First-principles data

Compound; System; Functional; Remark; Splitting between the two highest valence bands at K [meV]; Average electrostatic potential at the top-layer atoms relative to the bottom-layer atoms [mV]
SMoSe/SeMoS bilayer of Janus MoSSe in the AbA BcB configuration; at +2% biaxial strain, sites lettered from the bottom, anions in capitals; rev-vdW-DF2 with spin-orbit coupling; not checked against measurements; 57; -45.6